Computed values

* cubic NaCaCrH6 (space group F-43m, cubic), neutral Ca vacancy defect, 36-atom simulation cell: DFT-r2SCAN cell spin magnetic moment 9.999 μB, maximum atom-resolved spin moment 2.578 μB
* ScPt2Zn (space group I-4m2), (100) surface, 7.6 Å film: WC (remark: doubtful: it includes the strain energy of another functional's geometry) specific surface energy 1.9 J/m2